DFT results

## SnSi3O8 (No. 65)
LDA results
a: 5.986 angstrom
b: 6.165 angstrom
unit-cell edge length c: 5.632 angstrom